Relaxed structures from a DFT study of these cases:
- an O vacancy with added N near the interface of amorphous HfO2 on amorphous SiO2 (model 2)
- an O vacancy near the interface of amorphous HfO2 on amorphous SiO2 (model 2)

They can include metastable forms and reference structures, such as a clean host or a free molecule. Learned potentials proposed many of the starting structures, and made any amorphous part.

A periodic cell (Hf40NO149Si35, charge +5), relaxed in r2SCAN:
225
Lattice="11 0 0 0 11 0 0 0 24.807" pbc="T T T"
Hf 7.897 1.891 0.008
O 8.059 5.904 0.141
O 2.468 10.024 0.241
O 7.294 8.353 0.44
O 4.995 9.766 0.606
Hf 1.657 0.963 0.707
O 9.184 3.215 0.661
O 0.908 7.53 0.674
Hf 8.898 9.612 0.707
Hf 6.825 4.638 1.088
Hf 10.744 4.314 1.241
O 5.574 6.287 1.276
Hf 4.885 1.948 1.402
O 4.706 3.916 1.369
Hf 3.583 5.633 1.478
O 6.846 2.532 1.619
O 8.32 0.294 1.722
O 3.521 7.854 1.753
Hf 5.531 8.246 1.794
Hf 1.75 8.816 1.838
O 0.523 2.362 1.883
O 1.726 4.666 2.019
O 0.801 10.758 2.207
O 3.164 1.164 2.277
O 9.721 8.744 2.259
O 7.617 4.953 2.846
O 10.422 5.618 2.79
O 5.551 0.865 3.124
O 6.553 9.433 3.108
Hf 7.43 0.346 3.508
O 3.351 5.939 3.498
O 1.188 7.566 3.515
Hf 0.365 1.257 3.554
Hf 10.053 7.471 3.671
Hf 1.407 5.463 3.807
O 2.63 9.589 3.782
Hf 3.745 0.28 3.982
O 5.458 7.173 3.961
O 9.699 0.742 4.601
O 8.257 7.365 4.603
Hf 7.44 5.487 4.656
O 1.9 0.992 4.779
O 7.477 2.093 4.863
O 4.104 1.984 5.024
O 0.159 2.921 5.008
O 5.686 4.396 5.061
Hf 6.351 8.612 5.05
O 10.707 9.077 5.118
Hf 4.328 5.897 5.24
O 0.044 6.223 5.24
O 7.742 10.127 5.179
O 2.578 4.511 5.255
Hf 1.72 8.826 5.32
O 4.811 10.027 5.304
O 8.863 4.539 5.669
Hf 9.291 2.509 5.813
Hf 5.774 2.533 5.927
Hf 2.43 2.686 5.985
O 2.851 7.265 6.015
O 6.365 6.596 6.198
Hf 9.4 10.222 6.27
Hf 10.537 5.48 6.922
O 2.505 9.987 6.873
O 5.869 0.815 7.029
O 8.787 0.985 7.194
O 6.007 8.819 7.158
O 4.099 3.007 7.262
Hf 4.639 10.233 7.417
O 4.192 5.535 7.55
O 1.501 1.798 7.572
O 1.334 4.667 7.624
O 8.698 8.727 7.639
O 6.92 3.255 7.713
O 9.945 3.501 7.661
O 10.912 10.015 7.699
O 0.546 7.187 7.786
Hf 2.555 6.585 7.898
Hf 7.171 7.302 7.891
O 9.002 6.164 8.078
Hf 1.485 10.899 8.564
Hf 7.12 1.206 8.687
Hf 5.159 4.05 8.662
Hf 0.597 3.146 8.819
O 3.504 7.99 8.907
Hf 10.327 8.394 8.888
O 3.419 0.159 8.976
O 6.71 5.479 8.99
Hf 8.486 4.295 9.12
O 5.821 10.611 9.204
O 5.466 2.216 9.597
O 0.262 1.316 9.67
O 8.552 2.386 9.745
O 6.524 7.942 9.701
O 10.524 4.59 9.876
O 1.385 9.214 10.01
O 2.169 3.841 10.217
O 2.083 5.992 10.191
O 7.922 0.032 10.252
O 9.997 9.851 10.374
Hf 4.379 0.858 10.634
O 4.898 4.73 10.586
O 10.308 7.297 10.61
N 2.441 4.933 10.761
Hf 3.226 8.428 10.839
Hf 6.584 9.632 10.842
Hf 9.706 0.842 10.869
O 8.263 5.299 11.006
Hf 6.397 6.286 10.983
O 4.548 9.812 11.225
O 2.696 1.323 11.546
Hf 10.152 5.421 11.627
O 4.43 7.022 11.59
O 5.948 0.873 11.945
Hf 0.064 8.906 11.881
O 9.897 3.197 11.974
O 7.409 7.89 11.952
O 0.305 0.229 12.218
Hf 4.031 5.142 12.474
O 2.076 8.859 12.629
O 8.523 1.171 12.722
Si 1.655 1.026 12.769
O 0.231 6.941 12.799
O 6.07 5.615 12.935
O 7.098 9.985 13.007
Si 6.993 0.615 13.115
O 9.524 9.091 13.078
Si 8.975 2.713 13.197
O 7.592 3.504 13.249
Si 8.019 8.617 13.283
O 4.824 3.583 13.415
O 1.284 2.421 13.511
O 2.529 5.783 13.554
O 0.113 4.774 13.671
O 2.441 0.111 13.847
Si 6.261 4.221 13.816
Si 1.031 6.141 13.99
Si 2.367 9.534 14.142
Si 0.342 3.315 14.467
O 6.723 1.138 14.577
O 9.841 2.685 14.559
O 7.749 7.805 14.612
O 3.705 8.93 14.774
O 1.087 9.261 15.088
O 6.426 4.499 15.358
O 0.953 6.732 15.474
O 5.928 9.937 15.747
O 1 3.779 15.836
Si 6.049 0.53 15.941
Si 8.49 7.439 16.034
O 9.885 8.204 16.024
O 4.575 1.167 16.076
O 8.609 5.805 16.075
Si 0.482 8.164 16.134
Si 4.653 8.981 16.1
O 5.167 7.489 16.414
Si 7.411 4.819 16.605
O 6.966 0.972 17.191
O 2.652 2.416 17.235
O 7.903 3.429 17.232
O 7.59 7.93 17.269
Si 1.437 3.448 17.373
O 3.895 9.559 17.388
Si 4.141 1.907 17.468
Si 6.195 7.164 17.64
O 6.516 5.594 17.692
O 0.903 8.403 17.661
O 5.339 2.953 17.806
Si 6.871 2.409 17.967
O 0.104 2.867 18.089
O 2.006 4.677 18.274
O 4.166 0.851 18.682
Si 3.664 10.333 18.802
O 5.605 7.657 19.008
Si 0.874 9.274 19.054
O 2.09 10.311 19.054
O 10.558 10.212 19.204
O 7.255 2.272 19.512
O 9.595 4.564 19.526
Si 10.613 3.283 19.582
Si 2.175 4.593 19.907
O 4.449 9.702 20.051
O 9.799 2.114 20.321
O 0.961 3.629 20.422
O 3.616 4.003 20.358
O 0.968 8.339 20.366
Si 5.282 8.38 20.391
O 8.309 0.06 20.466
Si 8.272 1.651 20.581
O 2.014 6.037 20.562
O 7.973 6.514 20.551
Si 9.685 10.216 20.56
Si 9.188 5.47 20.806
O 9.248 8.703 20.769
Si 0.917 6.992 21.248
O 6.633 8.729 21.204
O 10.483 6.279 21.258
O 4.448 7.341 21.278
Si 8.012 7.918 21.367
O 6.1 4.175 21.46
Si 4.503 4.003 21.707
O 10.51 10.72 21.872
O 8.671 4.553 22.043
O 7.756 2.137 22.07
O 4.354 2.493 22.351
Si 7.346 3.712 22.365
O 4.085 5.253 22.668
Si 4.525 6.836 22.798
O 1.254 7.225 22.817
O 8.356 7.731 22.959
O 4.087 10.793 23.092
O 6.027 6.73 23.423
Si 4.406 1.345 23.455
Si 10.382 10.892 23.455
O 3.879 8.124 23.63
O 8.84 0.272 23.983
O 0.417 1.001 24.006
O 7.01 3.629 23.956
Si 7.429 7.113 24.122
Si 3.878 9.626 24.234
Si 1.226 6.497 24.262
O 5.767 1.345 24.404
O 0.193 5.246 24.422
O 10.493 9.543 24.367
O 2.707 5.922 24.599
O 3.346 1.778 24.651

A periodic cell (Hf40NO149Si35, charge +5), relaxed in HSE06:
225
Lattice="11 0 0 0 11 0 0 0 24.807" pbc="T T T"
Hf 7.912 1.9 0.039
O 8.041 5.911 0.11
O 2.486 10.039 0.253
O 7.318 8.364 0.432
O 5.013 9.752 0.573
Hf 1.667 0.971 0.712
O 9.189 3.229 0.698
O 0.935 7.541 0.671
Hf 8.916 9.62 0.708
Hf 6.834 4.649 1.084
Hf 10.764 4.317 1.252
O 5.582 6.297 1.272
Hf 4.888 1.966 1.409
O 4.72 3.934 1.372
Hf 3.596 5.646 1.487
O 6.845 2.55 1.625
O 8.312 0.29 1.732
O 3.542 7.864 1.762
Hf 5.547 8.254 1.773
Hf 1.77 8.825 1.84
O 0.532 2.362 1.894
O 1.741 4.673 2.031
O 0.815 10.763 2.205
O 3.172 1.174 2.281
O 9.72 8.748 2.265
O 7.617 4.986 2.838
O 10.445 5.628 2.792
O 5.554 0.864 3.118
O 6.535 9.426 3.118
Hf 7.427 0.336 3.519
O 3.358 5.951 3.51
O 1.19 7.584 3.52
Hf 0.368 1.257 3.561
Hf 10.058 7.478 3.677
Hf 1.417 5.48 3.809
O 2.639 9.595 3.784
Hf 3.753 0.284 3.982
O 5.491 7.135 3.984
O 9.696 0.736 4.6
Hf 7.428 5.502 4.65
O 8.268 7.367 4.617
O 1.91 0.999 4.778
O 7.469 2.077 4.866
O 4.112 1.979 5.031
O 0.15 2.899 5.008
O 5.691 4.396 5.073
Hf 6.352 8.605 5.056
O 10.718 9.081 5.128
O 0.045 6.226 5.236
O 7.749 10.111 5.178
O 2.575 4.507 5.252
Hf 4.329 5.888 5.255
Hf 1.729 8.828 5.319
O 4.816 10.029 5.311
O 8.857 4.53 5.65
Hf 9.282 2.5 5.806
Hf 5.774 2.536 5.939
Hf 2.437 2.684 5.987
O 2.843 7.259 6.022
O 6.37 6.597 6.217
Hf 9.399 10.214 6.278
Hf 10.517 5.472 6.908
O 2.516 9.989 6.877
O 5.874 0.82 7.04
O 8.786 0.977 7.188
O 6.011 8.822 7.163
O 4.106 3.006 7.26
Hf 4.65 10.243 7.418
O 4.177 5.524 7.548
O 1.509 1.801 7.577
O 1.311 4.657 7.621
O 6.912 3.255 7.729
O 9.931 3.499 7.651
O 8.717 8.716 7.655
O 10.92 10.019 7.7
O 0.528 7.169 7.791
Hf 2.532 6.561 7.897
Hf 7.176 7.304 7.902
O 8.978 6.13 8.06
Hf 1.491 10.906 8.556
Hf 7.116 1.213 8.698
Hf 5.152 4.053 8.673
Hf 0.573 3.14 8.812
O 3.468 7.939 8.938
Hf 10.351 8.407 8.902
O 3.418 0.143 8.986
O 6.698 5.481 8.998
Hf 8.476 4.298 9.12
O 5.819 10.621 9.214
O 5.458 2.219 9.606
O 0.26 1.311 9.664
O 8.559 2.38 9.739
O 6.528 7.943 9.712
O 10.509 4.582 9.874
O 1.373 9.206 10.011
O 7.926 0.029 10.247
O 2.165 3.802 10.215
O 2.06 5.929 10.209
O 9.997 9.855 10.387
Hf 4.378 0.851 10.638
O 4.893 4.736 10.593
O 10.305 7.301 10.612
N 2.42 4.883 10.761
Hf 6.585 9.636 10.849
Hf 9.704 0.84 10.865
Hf 3.218 8.428 10.851
O 8.257 5.309 11
Hf 6.386 6.287 10.989
O 4.548 9.805 11.22
O 2.699 1.305 11.566
Hf 10.143 5.425 11.623
O 4.414 7.018 11.598
O 5.957 0.85 11.933
Hf 0.057 8.906 11.888
O 9.879 3.219 11.981
O 7.389 7.891 11.968
O 0.298 0.234 12.218
Hf 4.022 5.141 12.479
O 2.063 8.87 12.638
O 8.521 1.182 12.717
Si 1.644 1.025 12.777
O 0.228 6.934 12.794
O 6.057 5.609 12.934
O 7.112 9.988 13.006
Si 6.999 0.615 13.109
O 9.519 9.074 13.083
Si 8.964 2.723 13.199
O 7.576 3.5 13.255
Si 8.014 8.614 13.292
O 4.815 3.585 13.421
O 1.268 2.423 13.508
O 2.515 5.778 13.551
O 0.103 4.775 13.67
Si 6.249 4.22 13.817
O 2.409 0.115 13.87
Si 1.022 6.138 13.988
Si 2.346 9.539 14.155
Si 0.331 3.318 14.464
O 6.715 1.133 14.565
O 9.833 2.69 14.556
O 7.751 7.812 14.624
O 3.686 8.941 14.78
O 1.069 9.255 15.097
O 6.419 4.509 15.352
O 0.935 6.734 15.467
O 5.92 9.935 15.734
O 0.985 3.786 15.831
Si 6.046 0.525 15.928
Si 8.478 7.443 16.049
O 4.575 1.159 16.065
O 8.593 5.813 16.085
Si 0.471 8.158 16.144
O 9.874 8.201 16.059
Si 4.643 8.988 16.096
O 5.147 7.495 16.408
Si 7.396 4.825 16.603
O 6.968 0.97 17.169
O 2.66 2.432 17.186
O 7.892 3.435 17.22
O 7.565 7.93 17.273
Si 4.137 1.909 17.446
Si 1.442 3.449 17.361
O 3.902 9.575 17.385
Si 6.17 7.161 17.633
O 6.491 5.594 17.681
O 0.911 8.394 17.664
O 5.34 2.945 17.785
Si 6.869 2.404 17.946
O 0.12 2.856 18.08
O 2.015 4.664 18.274
O 4.133 0.869 18.668
Si 3.672 10.343 18.799
O 5.573 7.64 18.999
Si 0.885 9.255 19.061
O 2.107 10.279 19.076
O 10.58 10.204 19.21
O 7.257 2.26 19.485
O 9.627 4.562 19.518
Si 10.629 3.272 19.571
Si 2.182 4.577 19.906
O 4.498 9.735 20.03
O 9.8 2.108 20.295
O 8.321 0.054 20.438
O 0.976 3.603 20.413
O 3.623 4 20.365
O 0.969 8.315 20.366
Si 5.29 8.392 20.374
O 7.999 6.508 20.533
Si 8.276 1.643 20.552
O 2.011 6.017 20.56
Si 9.697 10.218 20.557
Si 9.204 5.458 20.797
O 9.266 8.706 20.771
O 6.654 8.718 21.165
O 10.489 6.265 21.269
Si 0.922 6.973 21.252
O 4.439 7.386 21.275
Si 8.029 7.91 21.347
O 6.104 4.173 21.473
Si 4.507 4.017 21.713
O 10.501 10.736 21.873
O 7.756 2.126 22.034
O 8.675 4.534 22.018
O 4.35 2.517 22.373
Si 7.358 3.691 22.352
O 4.094 5.283 22.651
Si 4.513 6.868 22.788
O 1.264 7.206 22.816
O 8.348 7.728 22.939
O 4.084 10.817 23.095
O 6.005 6.783 23.427
Si 4.411 1.363 23.467
Si 10.393 10.904 23.455
O 3.847 8.145 23.613
O 7.048 3.611 23.948
O 8.862 0.292 24.004
O 0.435 1.002 24.006
Si 7.422 7.13 24.107
Si 3.879 9.639 24.223
Si 1.244 6.496 24.267
O 5.767 1.357 24.417
O 0.211 5.252 24.439
O 10.498 9.552 24.357
O 2.724 5.923 24.604
O 3.355 1.793 24.664

A periodic cell (Hf40NO149Si35, charge +4, net moment 1 μB), relaxed in HSE06:
225
Lattice="11 0 0 0 11 0 0 0 24.807" pbc="T T T"
Hf 7.908 1.885 0.101
O 8.017 5.895 0.093
O 2.483 10.038 0.274
O 7.326 8.357 0.435
O 5.021 9.731 0.57
Hf 1.656 0.964 0.739
O 9.177 3.23 0.73
O 0.937 7.551 0.676
Hf 8.91 9.616 0.739
Hf 6.829 4.643 1.103
Hf 10.769 4.314 1.263
O 5.578 6.294 1.268
O 4.716 3.933 1.394
Hf 4.873 1.961 1.454
Hf 3.593 5.648 1.498
O 6.833 2.547 1.672
O 8.309 0.297 1.755
O 3.54 7.873 1.776
Hf 5.544 8.246 1.793
O 0.529 2.36 1.9
Hf 1.759 8.827 1.872
O 1.743 4.668 2.028
O 0.791 10.762 2.21
O 3.168 1.137 2.305
O 9.718 8.736 2.277
O 7.613 4.997 2.844
O 10.441 5.616 2.786
O 5.54 0.842 3.147
O 6.537 9.419 3.122
O 3.352 5.957 3.507
O 1.179 7.57 3.519
Hf 7.419 0.342 3.551
Hf 0.354 1.269 3.589
Hf 10.046 7.463 3.699
Hf 1.415 5.474 3.812
O 2.59 9.596 3.812
Hf 3.74 0.26 4.03
O 5.49 7.124 3.982
O 9.698 0.724 4.633
O 8.258 7.349 4.628
Hf 7.412 5.481 4.672
O 1.901 1.022 4.783
O 7.47 2.069 4.893
O 0.115 2.91 4.984
O 4.116 1.961 5.051
O 5.682 4.377 5.085
Hf 6.345 8.592 5.07
O 10.69 9.048 5.135
O 2.588 4.496 5.225
O 0.031 6.206 5.221
O 7.734 10.109 5.181
Hf 4.322 5.882 5.266
O 4.783 9.969 5.335
Hf 1.705 8.799 5.355
O 8.838 4.524 5.687
Hf 9.285 2.503 5.854
Hf 5.774 2.511 5.988
Hf 2.457 2.695 6
O 2.853 7.253 6.018
O 6.363 6.588 6.218
Hf 9.384 10.208 6.292
Hf 10.54 5.472 6.919
O 2.481 10.016 6.856
O 5.818 0.779 7.062
O 8.761 0.963 7.21
O 6.066 8.821 7.164
O 4.101 3.029 7.262
Hf 4.6 10.141 7.476
O 1.519 1.821 7.575
O 1.333 4.689 7.558
O 4.194 5.553 7.565
O 8.729 8.708 7.648
O 6.893 3.22 7.739
O 9.977 3.504 7.68
O 0.57 7.203 7.743
O 10.912 10.026 7.686
Hf 7.199 7.287 7.905
Hf 2.583 6.609 7.966
O 9.024 6.157 8.089
Hf 1.462 10.943 8.542
Hf 7.075 1.19 8.709
Hf 5.132 4.058 8.712
O 3.595 8.17 8.776
Hf 0.72 3.212 8.87
Hf 10.372 8.386 8.884
O 3.383 0.151 8.999
O 6.737 5.452 8.986
Hf 8.52 4.274 9.134
O 5.786 10.599 9.232
O 5.428 2.201 9.613
O 0.259 1.353 9.655
O 6.557 7.926 9.709
O 8.526 2.365 9.758
O 10.551 4.595 9.86
O 2.302 4.003 10.013
O 1.368 9.168 9.961
O 2.234 6.219 10.107
O 7.905 -0.001 10.253
O 10.02 9.866 10.352
O 4.97 4.744 10.612
O 10.324 7.313 10.611
Hf 4.346 0.843 10.652
Hf 9.7 0.829 10.831
N 2.324 5.068 10.784
Hf 3.217 8.383 10.751
Hf 6.551 9.614 10.859
O 8.316 5.319 11.001
Hf 6.433 6.264 10.992
O 4.515 9.797 11.224
O 2.675 1.353 11.569
Hf 10.22 5.432 11.615
O 4.471 7.05 11.555
O 5.939 0.851 11.94
Hf 0.076 8.907 11.86
O 9.88 3.269 11.983
O 7.41 7.895 11.97
O 0.295 0.232 12.197
Hf 3.984 5.193 12.422
O 2.081 8.874 12.589
O 8.531 1.199 12.691
Si 1.627 1.029 12.772
O 0.243 6.954 12.812
O 6.048 5.63 12.936
O 7.128 9.998 12.999
Si 7.011 0.625 13.086
O 9.542 9.091 13.069
Si 8.934 2.756 13.166
O 7.511 3.471 13.191
Si 8.039 8.63 13.277
O 4.756 3.62 13.383
O 1.223 2.392 13.549
O 2.566 5.866 13.604
O 0.158 4.785 13.666
O 2.405 0.107 13.849
Si 6.203 4.221 13.775
Si 1.052 6.159 13.996
Si 2.355 9.526 14.107
O 9.776 2.758 14.544
Si 0.3 3.33 14.469
O 6.739 1.128 14.554
O 7.764 7.847 14.622
O 3.698 8.949 14.749
O 1.085 9.225 15.063
O 6.42 4.463 15.317
O 0.912 6.716 15.492
O 5.925 9.935 15.733
Si 6.06 0.526 15.908
O 0.936 3.774 15.856
O 4.589 1.163 16.044
Si 8.476 7.452 16.04
O 8.578 5.819 16.055
Si 0.474 8.157 16.134
O 9.874 8.211 16.079
Si 4.64 8.993 16.071
O 5.138 7.499 16.39
Si 7.388 4.817 16.559
O 6.975 0.971 17.155
O 2.67 2.438 17.155
O 7.897 3.442 17.206
O 7.556 7.919 17.27
Si 4.143 1.908 17.422
Si 1.434 3.429 17.365
O 3.886 9.575 17.358
O 6.472 5.581 17.634
Si 6.158 7.148 17.61
O 0.92 8.41 17.652
O 5.344 2.94 17.777
Si 6.878 2.406 17.928
O 0.137 2.807 18.107
O 2.005 4.635 18.294
O 4.122 0.867 18.644
Si 3.676 10.336 18.777
O 5.552 7.593 18.988
Si 0.89 9.243 19.062
O 2.12 10.259 19.097
O 10.59 10.197 19.223
O 7.272 2.256 19.465
O 9.643 4.53 19.529
Si 10.639 3.236 19.591
Si 2.181 4.551 19.923
O 4.531 9.731 19.991
O 9.801 2.079 20.312
O 8.312 0.034 20.417
O 0.983 3.571 20.438
O 3.626 3.983 20.383
O 0.964 8.287 20.356
Si 5.289 8.373 20.352
Si 8.268 1.623 20.543
O 8.005 6.474 20.527
O 2.005 5.992 20.574
Si 9.689 10.201 20.558
Si 9.208 5.425 20.805
O 9.264 8.684 20.757
O 6.659 8.688 21.134
O 10.486 6.242 21.279
Si 0.917 6.955 21.258
O 4.42 7.4 21.273
Si 8.03 7.881 21.335
O 6.104 4.168 21.497
Si 4.507 4.016 21.735
O 10.473 10.719 21.885
O 7.731 2.099 22.014
O 8.678 4.499 22.023
O 4.35 2.525 22.412
Si 7.357 3.659 22.366
O 4.089 5.295 22.649
Si 4.495 6.884 22.789
O 1.256 7.201 22.819
O 8.339 7.705 22.926
O 4.074 10.829 23.119
O 5.986 6.813 23.426
Si 4.403 1.369 23.508
Si 10.376 10.892 23.469
O 3.816 8.156 23.604
O 8.854 0.299 24.024
O 0.434 0.976 24.016
O 7.054 3.576 23.961
Si 7.411 7.129 24.105
Si 3.869 9.639 24.24
Si 1.242 6.502 24.28
O 0.207 5.257 24.447
O 10.468 9.532 24.358
O 5.755 1.351 24.463
O 2.723 5.93 24.609
O 3.344 1.804 24.696

A periodic cell (Hf40NO149Si35, charge +3), relaxed in HSE06:
225
Lattice="11 0 0 0 11 0 0 0 24.807" pbc="T T T"
Hf 7.796 1.762 0.17
O 2.434 9.914 0.332
O 7.344 8.243 0.424
O 4.983 9.514 0.446
Hf 1.514 0.827 0.647
O 8.98 3.186 0.819
O 0.872 7.509 0.758
Hf 8.902 9.492 0.786
Hf 6.714 4.533 1.062
O 5.449 6.191 1.226
O 4.584 3.863 1.406
Hf 10.632 4.215 1.359
Hf 4.668 1.889 1.452
Hf 3.462 5.565 1.592
O 8.244 0.201 1.725
O 0.433 2.256 1.688
O 6.652 2.423 1.702
Hf 5.469 8.121 1.757
O 3.469 7.806 1.903
Hf 1.67 8.754 2.004
O 1.622 4.551 2.115
O 0.694 10.683 2.158
O 9.729 8.647 2.335
O 2.916 1.187 2.412
O 7.493 4.991 2.765
O 10.348 5.59 2.849
O 5.326 0.547 2.91
O 6.523 9.242 3.063
Hf 7.222 0.205 3.418
Hf 0.588 1.332 3.523
O 3.229 5.804 3.618
O 1.149 7.454 3.674
Hf 10.028 7.409 3.806
Hf 1.263 5.272 3.925
O 2.433 9.657 3.938
O 5.471 7.018 4.007
Hf 3.719 0.245 4.124
O 10.932 3.12 4.384
Hf 7.205 5.489 4.582
O 7.541 1.76 4.69
O 8.212 7.276 4.671
O 10.133 0.683 4.803
O 2.032 1.255 4.887
O 7.864 10.036 5.019
O 4.455 1.888 5.067
O 5.51 4.377 5.065
Hf 6.399 8.545 5.051
O 10.667 8.898 5.255
O 4.877 9.971 5.303
O 2.458 4.462 5.448
Hf 4.231 5.926 5.36
O 10.869 5.991 5.352
Hf 1.683 8.793 5.535
Hf 9.402 2.519 5.645
O 8.112 4.033 5.574
Hf 6.162 2.621 5.956
Hf 2.882 2.694 6.11
O 2.893 7.312 6.145
Hf 9.441 10.3 6.239
O 6.314 6.635 6.258
O 2.63 10.143 6.838
O 5.988 0.888 7.074
O 8.801 1.07 7.12
O 6.281 8.944 7.114
Hf 10.871 5.679 7.222
O 4.42 3.065 7.285
O 10.187 3.619 7.375
Hf 4.761 10.21 7.501
O 1.695 1.961 7.565
O 4.27 5.617 7.647
O 0.05 10.202 7.611
O 8.885 8.783 7.704
O 0.778 7.432 7.796
O 7.052 3.31 7.856
O 9.052 6.13 7.915
Hf 7.322 7.371 7.867
O 1.592 4.861 7.984
Hf 2.772 6.727 8.267
Hf 1.658 0.042 8.517
Hf 7.197 1.292 8.722
Hf 5.296 4.157 8.733
Hf 0.646 3.177 8.793
O 3.837 8.47 8.751
Hf 10.524 8.664 8.913
O 3.562 0.348 8.99
O 6.832 5.573 8.991
Hf 8.584 4.395 9.07
O 5.954 10.664 9.205
O 8.821 2.442 9.645
O 10.576 4.742 9.636
O 0.4 1.366 9.657
O 5.594 2.315 9.693
O 6.754 8.029 9.677
O 1.471 9.432 9.91
O 2.552 6.685 10.274
O 7.973 0.178 10.353
O 2.007 3.818 10.425
O 10.053 9.973 10.402
O 4.957 4.944 10.536
O 10.53 7.431 10.551
Hf 4.455 0.98 10.732
Hf 3.312 8.531 10.729
Hf 6.651 9.69 10.842
Hf 9.79 0.962 10.866
O 8.48 5.417 10.927
Hf 6.59 6.39 10.996
N 1.859 4.698 11.259
O 4.668 9.981 11.252
Hf 10.484 5.522 11.504
O 4.74 7.335 11.559
O 2.764 1.398 11.663
O 9.945 3.385 11.934
O 7.601 8.004 11.95
Hf 0.138 9.008 11.895
O 5.987 1.076 12.059
O 0.361 0.316 12.217
Hf 3.937 5.505 12.235
O 2.122 9.01 12.593
O 8.618 1.33 12.718
Si 1.68 1.096 12.833
O 0.232 7.07 12.849
O 6.135 5.766 12.878
O 7.215 10.113 12.976
Si 7.101 0.742 13.119
Si 8.942 2.93 13.105
O 7.463 3.538 13.085
O 9.646 9.241 13.138
O 4.66 3.868 13.2
Si 8.14 8.756 13.28
O 1.215 2.442 13.598
Si 6.141 4.329 13.643
O 0.318 4.87 13.635
O 2.64 6.191 13.565
O 2.388 0.182 13.963
Si 1.115 6.284 13.989
Si 2.374 9.591 14.14
O 9.749 2.997 14.503
Si 0.317 3.441 14.47
O 6.856 1.153 14.625
O 7.812 7.984 14.621
O 3.74 9.02 14.729
O 1.128 9.218 15.111
O 6.355 4.455 15.212
O 0.931 6.715 15.522
O 5.956 9.956 15.768
Si 6.105 0.545 15.927
O 0.897 3.824 15.9
O 4.626 1.179 16.041
O 8.516 5.842 15.953
Si 8.477 7.478 16.021
O 9.896 8.194 16.134
Si 4.654 9.027 16.06
Si 0.499 8.145 16.171
Si 7.331 4.821 16.439
O 5.134 7.524 16.351
O 2.681 2.472 17.116
O 7.854 3.457 17.105
O 6.976 0.975 17.211
O 7.548 7.899 17.267
O 3.86 9.581 17.341
Si 4.138 1.908 17.413
Si 1.421 3.421 17.378
O 6.426 5.563 17.541
Si 6.138 7.132 17.566
O 0.953 8.345 17.697
O 5.327 2.939 17.805
Si 6.876 2.445 17.908
O 0.155 2.729 18.122
O 1.957 4.611 18.351
O 4.052 0.859 18.632
Si 3.65 10.316 18.772
O 5.506 7.533 18.949
Si 0.879 9.167 19.109
O 10.569 10.115 19.196
O 2.111 10.183 19.161
O 7.323 2.337 19.432
O 9.615 4.42 19.529
Si 10.626 3.139 19.6
Si 2.126 4.498 19.977
O 4.538 9.7 19.959
O 8.229 10.974 20.242
O 9.801 1.965 20.311
Si 5.234 8.307 20.315
O 3.574 3.931 20.419
O 0.902 8.218 20.417
Si 8.244 1.557 20.48
O 0.946 3.49 20.475
O 7.917 6.333 20.5
Si 9.568 10.094 20.456
O 9.137 8.571 20.593
O 1.929 5.918 20.669
Si 9.136 5.306 20.796
O 6.596 8.588 21.114
O 4.343 7.333 21.22
O 10.386 6.172 21.266
Si 0.818 6.881 21.321
Si 7.959 7.76 21.273
O 6.038 4.066 21.522
Si 4.446 3.94 21.776
O 10.271 10.573 21.835
O 7.67 1.968 21.95
O 8.618 4.365 22.008
O 4.259 2.445 22.442
Si 7.301 3.514 22.353
O 4.04 5.237 22.681
Si 4.411 6.837 22.748
O 1.093 7.099 22.896
O 8.295 7.598 22.858
O 3.94 10.726 23.108
O 5.891 6.878 23.394
Si 10.236 10.761 23.415
Si 4.303 1.257 23.511
O 3.618 8.046 23.538
O 0.359 0.812 23.885
O 6.973 3.401 23.939
O 8.767 0.217 24.038
Si 7.348 7.064 24.047
Si 3.752 9.508 24.212
O 10.356 9.398 24.297
Si 1.119 6.428 24.374
O 5.625 1.232 24.49
O 0.054 5.211 24.57
O 3.224 1.686 24.691
O 2.588 5.824 24.695
O 7.858 5.758 24.784
